titanium tetrafluoride (TiF4) [No. 62] by r2SCAN+rVV10 → average electron effective mass 9.30 mₑ
CeSrRb2O4 [No. 10] by DFT-r2SCAN → average electron effective mass 36.00 mₑ
TiLi2K4Ge4O13 [No. 104] by DFT-r2SCAN → average electron effective mass 0.76 mₑ
SrTl2F8 [No. 12] by DFT-r2SCAN → average electron effective mass 0.46 mₑ
Tl2PbBr4 [Pbam] by r2SCAN+rVV10 → average electron effective mass 0.60 mₑ
SnRbFrO3 [No. 15] by DFT-r2SCAN → average electron effective mass 0.37 mₑ
Sr2CN2BrCl [No. 8] by DFT-r2SCAN → average electron effective mass 0.47 mₑ
C25H31O2Rh [P1] by r2SCAN+rVV10 → average electron effective mass 18.00 mₑ
CdKAsCl6 [No. 149] by r2SCAN+rVV10 → average electron effective mass 1.50 mₑ
BaCdC2O6 [No. 148] by DFT-r2SCAN → average electron effective mass 0.85 mₑ
YFeO3 [R-3c] by r2SCAN+U → average electron effective mass 22.00 mₑ
VTe4O12 [No. 1] by DFT-r2SCAN → average electron effective mass 2.70 mₑ
rubidium hydrosulfide (RbSH) [No. 160] by r2SCAN+rVV10 → average electron effective mass 0.39 mₑ
C13H13ClO5 [C2] by r2SCAN+rVV10 → average electron effective mass 34.00 mₑ
Sn2GeTe3 [No. 6] by r2SCAN+rVV10 → average electron effective mass 0.20 mₑ
SbAs3Te6 [No. 11] by r2SCAN+rVV10 → average electron effective mass 0.25 mₑ
Pt3NiO8 [No. 166] by r2SCAN+rVV10 → average electron effective mass 3.10 mₑ
Dy2TbLi3S6 [No. 12] by DFT-r2SCAN → average electron effective mass 0.47 mₑ
C9H13NO3 [No. 4] by r2SCAN+rVV10 → average electron effective mass 6.80 mₑ
EuZnAsF [P4/nmm] by DFT-r2SCAN → average electron effective mass 0.55 mₑ
Cd2Cs3Br2Cl5 [No. 139] by r2SCAN+rVV10 → average electron effective mass 0.45 mₑ
Ba3AsP [No. 65] by r2SCAN+rVV10 → average electron effective mass 0.35 mₑ
antifluorite potassium oxide [No. 225] by DFT-r2SCAN → average electron effective mass 0.42 mₑ
Lu5Gd3O12 [No. 1] by DFT-r2SCAN → average electron effective mass 0.54 mₑ